At the RPBE//r2SCAN+rVV10 level, the reaction GeH2(g) + Cl* → GeH2Cl* (insertion in a surface bond) at a surface Ge atom next to Si on Si(001) surface with a 2×1 surface unit cell and Cl termination (2.36 nm² cell) (remark: not checked against measurements; a barrierless path may exist) shows a transition-state energy relative to the adsorbed state of 0.04 eV, an energy of the transition state above the separated reactants of 0.21 eV, a reverse barrier height Eb,rev of 1.44 eV and a maximum uphill energy along the reaction pathway, from any state to any later one of 0.21 eV.

According to rev-vdW-DF2//r2SCAN+rVV10, the reaction AsH2C(CH3)3(g) → AsHC(CH3)3* + H* (dissociative adsorption) at the two atoms of one dimer (bare Si and bare Si) on Cl-terminated Si(001)-2×1 (except at the reaction site) (2.36 nm² cell) (remark: r2SCAN+rVV10 missed its lab check on barriers) has a transition-state energy above the adsorbed reactants of 0.66 eV, a ΔETS (vs. separated reactants) of -1.00 eV and an energy barrier in the reverse direction of 1.34 eV.